Calculated properties

formula & system & theory & remark & result \\
\hline
Si (silicon) & In_Si-Si_i pair, charge 0, spin 1/2, about Cs symmetry & DD-PBE0 on HSE06 geometries & probably depends on the cell's size & net unpaired spin on all indium atoms combined 0.03 electrons; net unpaired spin on all silicon atoms combined 0.97 electrons \\
c-indium oxide & Na_In center, charge -1, spin 1/2, on the In site with 6 O at a mean 2.18 Å, about C1 symmetry & r²SCAN on HSE06 geometries & this charge is never the stable one & net unpaired spin on all indium atoms combined -0.03 electrons; net unpaired spin on all sodium atoms combined 0.00 electrons; net unpaired spin on all oxygen atoms combined 1.03 electrons \\
InP (indium phosphide) & v_In-v_P pair, charge -1, spin 1/2, about C3v symmetry & PBEsol on HSE06 geometries & this charge is never the stable one & net unpaired spin on all indium atoms combined 0.65 electrons; net unpaired spin on all phosphorus atoms combined 0.35 electrons \\